Relaxed structures from a DFT study of an ordered monolayer of the thiol C8H18S (R-SH → RS* + ½ H2, R = octyl) on bare β-Mo2N(001)

They can include metastable forms, forms that only their symmetry keeps from distorting, and reference structures, such as a clean host or a free molecule. Many lattices were held, and may come from another functional. Learned potentials proposed many of the starting structures, and made any amorphous part.

A slab (8 C, 17 H, 8 Mo, 4 N and 1 S atoms), relaxed in rev-vdW-DF2 with the first 6 atoms held:
38
Lattice="3.0036 -3.0036 0 3.0036 3.0036 0 0 0 36" pbc="T T F"
Mo 3.004 0 1
N 1.502 -1.502 1.111
Mo 0 0 1.221
Mo 1.502 1.502 2.975
N 3.004 0 3.085
Mo 1.502 -1.502 3.196
N 4.507 -1.499 5.116
Mo 2.969 -0.037 5.242
Mo 3.004 3.002 5.188
Mo 1.529 -1.493 6.95
Mo 1.326 1.278 7.162
N 5.82 -0.184 7.293
S 2.62 -0.24 8.813
H 3.605 2.321 10.046
C 1.659 -0.642 10.356
H 1.96 -1.659 10.663
H 1.638 1.387 11.077
C 1.878 0.377 11.464
H 2.946 0.397 11.749
H 2.955 -2.923 12.404
C 1.018 0.084 12.697
H 1.235 -0.94 13.06
H 4.031 -0.901 13.478
C 1.227 1.075 13.842
H 2.29 1.063 14.146
H 2.287 -2.186 14.756
C 3.351 -2.214 15.059
H 0.535 -0.245 15.407
H 3.385 -0.211 15.879
C 3.569 -1.248 16.224
H 4.631 -1.28 16.531
H 1.621 -1.509 17.114
C 2.68 -1.544 17.431
H 2.859 -2.584 17.764
H 2.708 0.454 18.314
C 2.89 -0.593 18.608
H 3.921 -0.655 18.994
H 2.207 -0.829 19.44

A slab (8 C, 17 H, 8 Mo, 4 N and 1 S atoms), relaxed in rev-vdW-DF2 with the first 6 atoms held:
38
Lattice="3.0036 -3.0036 0 3.0036 3.0036 0 0 0 36" pbc="T T F"
Mo 3.004 0 1
N 1.502 -1.502 1.111
Mo 0 0 1.221
Mo 1.502 1.502 2.975
N 3.004 0 3.085
Mo 1.502 -1.502 3.196
N 1.506 1.506 5.121
Mo 0.001 0.001 5.187
Mo 2.969 -0.035 5.238
Mo 1.515 -1.49 6.942
Mo 1.295 1.29 7.169
N 5.814 -0.193 7.288
S 2.71 -0.283 8.771
H 2.121 -2.02 10.34
H 0.913 -0.714 10.312
C 1.995 -0.925 10.365
H 3.711 -0.536 11.616
C 2.628 -0.309 11.603
H 2.54 0.792 11.553
H 2.064 -1.919 12.936
C 1.978 -0.816 12.893
H 0.892 -0.597 12.86
H 2.477 0.89 14.124
H 3.659 -0.424 14.199
C 2.572 -0.212 14.165
C 1.915 -0.73 15.444
H 0.824 -0.548 15.391
H 2.037 -1.83 15.494
C 2.464 -0.102 16.724
H 2.321 0.995 16.684
H 3.558 -0.264 16.773
H 0.719 -0.506 17.927
H 1.97 -1.745 18.032
C 1.813 -0.651 17.993
C 2.331 -0.018 19.283
H 2.152 1.069 19.295
H 3.416 -0.176 19.399
H 1.836 -0.449 20.167

A slab (8 C, 17 H, 8 Mo, 4 N and 1 S atoms), relaxed in rev-vdW-DF2 with the first 6 atoms held:
38
Lattice="3.0036 -3.0036 0 3.0036 3.0036 0 0 0 36" pbc="T T F"
Mo 3.004 0 1
N 1.502 -1.502 1.111
Mo 0 0 1.221
Mo 1.502 1.502 2.975
N 3.004 0 3.085
Mo 1.502 -1.502 3.196
N 1.552 1.543 5.098
Mo 3.029 -2.97 5.194
Mo 3.048 0.019 5.242
Mo 1.382 1.243 7.106
Mo 4.427 1.422 7.06
N 5.842 -0.15 7.282
S 2.966 0.056 8.658
H 2.646 1.955 10.059
C 2.725 0.886 10.317
H 1.741 0.548 10.686
H 4.796 0.936 10.925
C 3.813 0.655 11.353
H 3.871 -0.418 11.608
H 0.499 -0.455 12.349
C 3.539 1.476 12.617
H 2.528 1.227 12.996
H 2.567 -1.499 13.372
C 4.552 1.273 13.744
H 4.57 0.206 14.034
H 1.248 0.195 14.681
C 1.248 -0.873 14.973
H 3.223 1.915 15.321
H 3.254 -0.871 15.79
C 2.221 -1.077 16.134
H 2.209 -2.14 16.438
H 1.928 0.863 17.031
C 1.908 -0.196 17.344
H 0.871 -0.393 17.674
H 3.905 -0.201 18.229
C 2.86 -0.395 18.523
H 2.811 -1.427 18.908
H 2.615 0.285 19.354

A slab (16 C, 34 H, 24 Mo, 12 N and 2 S atoms), relaxed in rev-vdW-DF2 with the first 18 atoms held:
88
Lattice="-3.0036 9.0108 0 -6.0072 0 0 0 0 36" pbc="T T F"
Mo -3.004 0 1
Mo -6.007 3.004 1
Mo -3.004 6.007 1
N -1.502 1.502 1.111
N -4.505 4.505 1.111
N -7.509 7.509 1.111
Mo 0 0 1.221
Mo -3.004 3.004 1.221
Mo -6.007 6.007 1.221
Mo -4.505 1.502 2.975
Mo -1.502 4.505 2.975
Mo -4.505 7.509 2.975
N -3.004 0 3.085
N -6.007 3.004 3.085
N -3.004 6.007 3.085
Mo -1.502 1.502 3.196
Mo -4.505 4.505 3.196
Mo -7.509 7.509 3.196
N -4.477 1.519 5.133
Mo -2.979 3.027 5.089
N -7.506 4.524 5.051
N -4.479 7.515 5.092
Mo -6.039 6 5.198
Mo -5.985 0.021 5.256
Mo -5.964 3.03 5.254
Mo -3.013 6.017 5.279
Mo -6.007 9.001 5.281
Mo -1.512 1.53 7.037
Mo -4.536 4.425 6.986
Mo -7.474 7.551 7.032
Mo -7.408 4.449 7.082
Mo -4.611 7.497 7.11
Mo -4.658 1.366 7.18
N -3.037 2.989 7.167
N -6.034 5.992 7.332
N -3.121 8.896 7.389
S -5.973 3.026 8.622
S -6.184 8.97 8.693
H -5.224 5.449 9.934
C -5.814 3.441 10.435
H -3.874 4.394 10.356
C -3.523 0.104 10.528
H -2.912 2.164 10.516
H -4.612 0.252 10.625
C -4.914 4.651 10.636
H -6.84 3.643 10.777
H -1.643 1.033 10.998
H -5.439 2.542 10.953
H -6.265 8.142 10.978
C -2.721 1.254 11.119
H -4.185 7.142 11.503
C -4.967 5.199 12.063
H -2.967 6.033 12.135
H -6.002 5.524 12.286
C -4.011 6.374 12.283
H -2.354 3.593 12.427
C -3.024 1.551 12.593
H -4.102 1.776 12.713
H -4.738 4.398 12.792
H -1.116 2.474 13.002
C -2.189 2.728 13.1
H -2.83 0.652 13.209
H -3.343 8.94 13.161
C -4.161 6.999 13.668
H -5.206 7.349 13.795
H -8.166 7.81 13.831
C -3.206 8.16 13.937
H -7.72 5.182 14.211
H -4.014 6.219 14.44
C -2.46 3.179 14.535
H -3.524 3.466 14.644
H -6.512 4.055 14.833
H -5.568 1.731 14.859
C -1.566 4.355 14.934
H -2.297 2.336 15.234
C -3.399 8.779 15.323
H -1.443 0.115 15.418
H -4.397 0.593 15.562
C -5.448 0.927 15.605
H -6.983 6.872 15.997
H -3.271 7.994 16.091
C -1.802 4.883 16.348
H -2.854 5.213 16.445
H -5.619 1.365 16.601
H -5.816 5.71 16.663
C -6.869 6.035 16.706
H -1.674 4.057 17.073
H -7.061 6.422 17.718

A slab (16 C, 34 H, 24 Mo, 12 N and 2 S atoms), relaxed in rev-vdW-DF2 with the first 18 atoms held:
88
Lattice="-3.0036 9.0108 0 -6.0072 0 0 0 0 36" pbc="T T F"
Mo -3.004 0 1
Mo -6.007 3.004 1
Mo -3.004 6.007 1
N -1.502 1.502 1.111
N -4.505 4.505 1.111
N -7.509 7.509 1.111
Mo 0 0 1.221
Mo -3.004 3.004 1.221
Mo -6.007 6.007 1.221
Mo -4.505 1.502 2.975
Mo -1.502 4.505 2.975
Mo -4.505 7.509 2.975
N -3.004 0 3.085
N -6.007 3.004 3.085
N -3.004 6.007 3.085
Mo -1.502 1.502 3.196
Mo -4.505 4.505 3.196
Mo -7.509 7.509 3.196
N -4.507 1.513 5.049
Mo -6.003 0.026 5.086
N -7.489 4.507 5.085
N -4.478 7.512 5.147
Mo -3.049 2.985 5.192
Mo -5.982 6.023 5.24
Mo -6.012 2.997 5.275
Mo -3.006 5.972 5.302
Mo -5.991 9.001 5.262
Mo -1.52 1.428 7.009
Mo -4.45 4.571 7.026
Mo -7.478 7.599 6.977
Mo -4.402 1.441 7.088
Mo -1.516 4.398 7.071
Mo -4.679 7.335 7.219
N -3.05 8.979 7.167
N -3.032 3.001 7.341
N -6.182 5.888 7.382
S -2.99 0.032 8.626
S -3.737 5.834 9.062
H -6.036 5.786 9.81
H -5.167 3.402 9.984
C -5.083 5.54 10.304
H -7.494 7.347 10.303
C -6.118 8.989 10.486
H -8.268 8.898 10.611
H -3.072 1.026 10.829
C -5.12 4.112 10.834
H -5.213 8.462 10.831
C -7.397 8.277 10.895
H -7.258 4.092 11.145
H -4.917 6.252 11.129
H -4.188 3.888 11.388
H -6.477 1.757 11.621
C -6.339 3.917 11.741
H -2.613 6.142 12.017
C -6.416 2.541 12.401
H -3.581 7.564 12.433
C -7.458 7.918 12.382
H -6.334 4.692 12.533
C -2.65 7.021 12.69
H -6.527 7.389 12.669
H -2.54 2.546 12.79
H -5.477 2.35 12.959
H -7.499 8.835 12.999
H -1.74 0.261 13.435
C -1.596 2.422 13.359
H -3.841 4.742 13.679
C -1.641 1.11 14.139
H -1.562 3.266 14.075
H -4.855 6.125 14.111
C -2.732 6.54 14.137
C -3.915 5.601 14.375
H -7.799 6.018 14.402
H -3.741 1.22 14.644
H -0.675 0.962 14.662
H -2.803 7.409 14.819
C -2.777 1.056 15.163
H -5.185 3.298 15.334
H -5.972 7.895 15.255
H -6.164 4.702 15.823
C -4.016 5.078 15.808
H -2.666 1.9 15.868
C -5.829 8.75 15.936
C -5.222 4.162 16.018
H -3.086 4.535 16.061
H -4.07 5.933 16.506
H -4.889 8.583 16.488
H -6.653 8.736 16.667
H -5.266 3.774 17.048

A slab (16 C, 34 H, 24 Mo, 12 N and 2 S atoms), relaxed in rev-vdW-DF2 with the first 18 atoms held:
88
Lattice="-3.0036 9.0108 0 -6.0072 0 0 0 0 36" pbc="T T F"
Mo -3.004 0 1
Mo -6.007 3.004 1
Mo -3.004 6.007 1
N -1.502 1.502 1.111
N -4.505 4.505 1.111
N -7.509 7.509 1.111
Mo 0 0 1.221
Mo -3.004 3.004 1.221
Mo -6.007 6.007 1.221
Mo -4.505 1.502 2.975
Mo -1.502 4.505 2.975
Mo -4.505 7.509 2.975
N -3.004 0 3.085
N -6.007 3.004 3.085
N -3.004 6.007 3.085
Mo -1.502 1.502 3.196
Mo -4.505 4.505 3.196
Mo -7.509 7.509 3.196
N -4.512 1.488 5.092
N -1.518 4.521 5.053
Mo -6.002 6.011 5.066
N -4.504 7.516 5.068
Mo -2.994 3.011 5.199
Mo -6.01 3.002 5.26
Mo -3.007 6.02 5.297
Mo -6.042 9 5.314
Mo -3.02 8.975 5.256
Mo -1.459 1.533 7.023
Mo -4.569 4.442 6.977
Mo -4.637 1.588 7.122
Mo -1.492 4.398 7.081
N -6.011 5.963 7.117
Mo -7.424 7.557 7.052
Mo -4.564 7.582 7.148
N -3.025 2.962 7.326
N -2.997 8.976 7.409
S -5.992 3.084 8.691
S -6.063 7.643 9.196
H -3.093 1.05 9.513
H -4.413 5.265 9.823
C -3.131 0.171 10.185
H -3.433 3.836 10.204
C -5.565 3.555 10.453
C -4.316 4.418 10.53
H -4.116 0.172 10.689
H -1.03 0.193 10.654
H -6.449 4.1 10.824
H -5.461 2.613 11.013
C -1.995 0.219 11.2
H -3.015 6.749 11.345
H -2.013 2.368 11.445
H -1.981 5.386 11.784
H -5.03 8.32 11.83
C -4.107 4.971 11.942
C -2.055 1.465 12.085
C -2.911 5.917 12.068
H -5.024 5.513 12.246
H -5.963 1.377 12.602
H -3.033 1.505 12.604
H -3.988 4.135 12.659
C -0.927 1.515 13.117
H -7.634 8.247 13.051
H -6.837 3.673 13.216
C -2.779 6.461 13.49
H -6.653 6.832 13.464
C -7.584 7.372 13.729
H -1.021 0.656 13.807
H -3.706 7.008 13.753
C -6.895 2.817 13.917
H -2.724 5.609 14.196
H -4.782 2.681 14.345
H -1.84 2.94 14.469
H -3.264 0.608 14.845
H -5.508 5.036 14.839
C -5.722 2.889 14.894
C -7.5 7.849 15.181
H -5.344 8.156 15.274
H -8.42 8.413 15.427
C -6.275 8.713 15.474
H -5.816 2.082 15.647
C -5.595 4.238 15.601
H -7.497 6.966 15.846
H -3.457 4.108 16.006
H -6.527 4.448 16.16
H -3.246 0.028 16.526
C -4.398 4.301 16.549
H -4.309 5.288 17.03
H -4.482 3.544 17.345
